r2SCAN gives beta-Bi$_{2}$O$_{3}$ an average surface energy of the equilibrium crystal shape of 0.38 J/m², a surface area fraction of the dominant form on the equilibrium crystal shape of 53 %, a flatness of the equilibrium crystal habit of 1.12, a particle elongation (Gibbs–Wulff construction) of 1, a sphericity (Wulff construction) of 0.93 and a formation energy of a 5 nm nanoparticle of -1.222 eV per atom.
r2SCAN predicts that Ba$_{3}$IrO$_{6}$ [#14] has an average surface energy of the equilibrium crystal shape of 0.77 J/m², a surface area fraction of the dominant form on the equilibrium crystal shape of 41 %, a flatness of the equilibrium crystal habit of 1.08, a particle elongation (Gibbs–Wulff construction) of 1.06, a sphericity (Wulff construction) of 0.92 and a formation energy of a 5 nm nanoparticle of -2.151 eV per atom.
r2SCAN+rVV10 gives AsInSe$_{3}$ [#148] an average surface energy of the equilibrium crystal shape of 0.23 J/m², a surface area fraction of the dominant form on the equilibrium crystal shape of 36 %, a flatness of the equilibrium crystal habit of 1.45, a particle elongation (Gibbs–Wulff construction) of 1, a sphericity (Wulff construction) of 0.92 and a formation energy of a 5 nm nanoparticle of -0.257 eV per atom.
r2SCAN+rVV10 gives RbBi2 [Fd-3m] an average surface energy of the equilibrium crystal shape of 0.33 J/m², a flatness of the equilibrium crystal habit of 1, a particle elongation (Gibbs–Wulff construction) of 1, a sphericity (Wulff construction) of 0.98 and a formation energy of a 5 nm nanoparticle of -0.283 eV per atom.